First-principles data

compound	case	theory	mean length of the Te atom's bonds to the host (in the top atomic layer) [Å]	mean length of the Te atom's bonds to the host (in the second atomic layer) [Å]	mean length of the Te atom's bonds to the host (in the third atomic layer (between the dimer rows)) [Å]	mean length of the Te atom's bonds to the host (in the fourth atomic layer (between the dimer rows)) [Å]	mean length of the Te atom's bonds to the host (in the fourth atomic layer (under a dimer row)) [Å]	mean length of the Te atom's bonds to the host (in the sixth atomic layer) [Å]
H-covered Si(001)-2×1, strained by −1.5% in its plane	neutral Te atom on Si's site, 2.29 nm² cell	r²SCAN+rVV10	2.69	2.69	2.68	2.69	2.62	2.65